Simulation summary

YMg$_{4}$Al$_{2}$ (Cmmm) | r2SCAN | intraband plasma frequency: 4.99 eV | RMS Fermi velocity: 7.73 ×10⁵ m/s | ρλ: 15.9 ×10⁻¹⁶ Ω m² | lowest free-carrier plasma energy: 4.87 eV | highest plasma frequency ω$_{p}$ in any direction: 5.06 eV | figure of merit ρλ along the optimal transport axis: 15.4 ×10⁻¹⁶ Ω m²
Pt$_{3}$Ga (P4/mbm) | r2SCAN | intraband plasma frequency: 3.58 eV | RMS Fermi velocity: 3.69 ×10⁵ m/s | ρλ: 15.3 ×10⁻¹⁶ Ω m² | lowest free-carrier plasma energy: 3.20 eV | highest plasma frequency ω$_{p}$ in any direction: 3.76 eV | figure of merit ρλ along the optimal transport axis: 14.0 ×10⁻¹⁶ Ω m²
Ag$_{3}$Zn (Pmmn) | r2SCAN | intraband plasma frequency: 8.26 eV | RMS Fermi velocity: 13.1 ×10⁵ m/s | ρλ: 9.84 ×10⁻¹⁶ Ω m² | lowest free-carrier plasma energy: 7.50 eV | highest plasma frequency ω$_{p}$ in any direction: 9.16 eV | figure of merit ρλ along the optimal transport axis: 8.13 ×10⁻¹⁶ Ω m²
Sc$_{12}$Co$_{6}$In (Im$\bar{3}$) | r2SCAN | intraband plasma frequency: 1.34 eV | RMS Fermi velocity: 1.43 ×10⁵ m/s | ρλ: 42.9 ×10⁻¹⁶ Ω m² | degree of spin polarization of the current: -54 %
DyMoC2 (Pnma) | r2SCAN | intraband plasma frequency: 3.26 eV | RMS Fermi velocity: 4.04 ×10⁵ m/s | ρλ: 20.6 ×10⁻¹⁶ Ω m² | lowest free-carrier plasma energy: 2.76 eV | highest plasma frequency ω$_{p}$ in any direction: 3.82 eV | figure of merit ρλ along the optimal transport axis: 16.3 ×10⁻¹⁶ Ω m²
VRu3P2 (Pmc21) | r2SCAN | intraband plasma frequency: 1.17 eV | RMS Fermi velocity: 1.56 ×10⁵ m/s | ρλ: 59.7 ×10⁻¹⁶ Ω m² | lowest free-carrier plasma energy: 1.05 eV | highest plasma frequency ω$_{p}$ in any direction: 1.27 eV | figure of merit ρλ along the optimal transport axis: 51.1 ×10⁻¹⁶ Ω m²
La$_{3}$Ru$_{2}$Ga$_{9}$ (Immm) | r2SCAN | intraband plasma frequency: 1.83 eV | RMS Fermi velocity: 3.22 ×10⁵ m/s | ρλ: 54.2 ×10⁻¹⁶ Ω m² | lowest free-carrier plasma energy: 1.63 eV | highest plasma frequency ω$_{p}$ in any direction: 2.15 eV | figure of merit ρλ along the optimal transport axis: 44.5 ×10⁻¹⁶ Ω m²
Sc4As2TeSe (P2/m) | r2SCAN | intraband plasma frequency: 3.79 eV | RMS Fermi velocity: 5.14 ×10⁵ m/s | ρλ: 18.3 ×10⁻¹⁶ Ω m² | lowest free-carrier plasma energy: 3.04 eV | highest plasma frequency ω$_{p}$ in any direction: 4.16 eV | figure of merit ρλ along the optimal transport axis: 15.3 ×10⁻¹⁶ Ω m²
SrNiAsH (P4/nmm) | r2SCAN | intraband plasma frequency: 3.87 eV | RMS Fermi velocity: 4.86 ×10⁵ m/s | ρλ: 16.4 ×10⁻¹⁶ Ω m² | lowest free-carrier plasma energy: 0.72 eV | highest plasma frequency ω$_{p}$ in any direction: 4.72 eV | figure of merit ρλ along the optimal transport axis: 11.1 ×10⁻¹⁶ Ω m²
Zr$_{3}$Pd$_{4}$Cu$_{2}$ (C2/m) | r2SCAN | intraband plasma frequency: 3.15 eV | RMS Fermi velocity: 3.92 ×10⁵ m/s | ρλ: 21.2 ×10⁻¹⁶ Ω m² | lowest free-carrier plasma energy: 2.47 eV | highest plasma frequency ω$_{p}$ in any direction: 3.93 eV | figure of merit ρλ along the optimal transport axis: 14.5 ×10⁻¹⁶ Ω m²
Hf$_{4}$Zn$_{3}$Ga (Pmm2) | r2SCAN | intraband plasma frequency: 4.42 eV | RMS Fermi velocity: 4.52 ×10⁵ m/s | ρλ: 12.1 ×10⁻¹⁶ Ω m² | lowest free-carrier plasma energy: 2.83 eV | highest plasma frequency ω$_{p}$ in any direction: 5.88 eV | figure of merit ρλ along the optimal transport axis: 7.11 ×10⁻¹⁶ Ω m²
LaCeHgO2 (I4mm) | r2SCAN | intraband plasma frequency: 3.08 eV | RMS Fermi velocity: 4.22 ×10⁵ m/s | ρλ: 25.0 ×10⁻¹⁶ Ω m² | lowest free-carrier plasma energy: 1.68 eV | highest plasma frequency ω$_{p}$ in any direction: 3.58 eV | figure of merit ρλ along the optimal transport axis: 19.1 ×10⁻¹⁶ Ω m²
WRh$_{2}$Pt (Amm2) | r2SCAN | intraband plasma frequency: 2.96 eV | RMS Fermi velocity: 2.75 ×10⁵ m/s | ρλ: 17.4 ×10⁻¹⁶ Ω m² | lowest free-carrier plasma energy: 2.26 eV | highest plasma frequency ω$_{p}$ in any direction: 3.30 eV | figure of merit ρλ along the optimal transport axis: 14.8 ×10⁻¹⁶ Ω m²
YSc2Ga4 (Immm) | r2SCAN | intraband plasma frequency: 3.19 eV | RMS Fermi velocity: 3.62 ×10⁵ m/s | ρλ: 18.5 ×10⁻¹⁶ Ω m² | lowest free-carrier plasma energy: 2.41 eV | highest plasma frequency ω$_{p}$ in any direction: 3.69 eV | figure of merit ρλ along the optimal transport axis: 14.3 ×10⁻¹⁶ Ω m²
Mg$_{3}$Pd$_{7}$P$_{2}$ (Cmmm) | r2SCAN | intraband plasma frequency: 3.84 eV | RMS Fermi velocity: 5.12 ×10⁵ m/s | ρλ: 18.9 ×10⁻¹⁶ Ω m² | lowest free-carrier plasma energy: 3.63 eV | highest plasma frequency ω$_{p}$ in any direction: 4.01 eV | figure of merit ρλ along the optimal transport axis: 17.1 ×10⁻¹⁶ Ω m²
VMoPt$_{4}$ (Pmmm) | r2SCAN | intraband plasma frequency: 4.40 eV | RMS Fermi velocity: 4.78 ×10⁵ m/s | ρλ: 13.7 ×10⁻¹⁶ Ω m² | lowest free-carrier plasma energy: 3.37 eV | highest plasma frequency ω$_{p}$ in any direction: 5.69 eV | figure of merit ρλ along the optimal transport axis: 8.57 ×10⁻¹⁶ Ω m²